Computed values

DFT-PBE gives NiCoGeSi (space group No. 11) a density of states N(E) averaged over approximately EF ± 0.2 eV of 0.398 states/eV per atom.

DFT-PBE gives ordered PdGe0.5Si0.5 (space group No. 4) (ε_biax = +3% in the (100) plane, all other strains zero) a density of states N(E) averaged over approximately EF ± 0.2 eV of 0.295 states/eV per atom.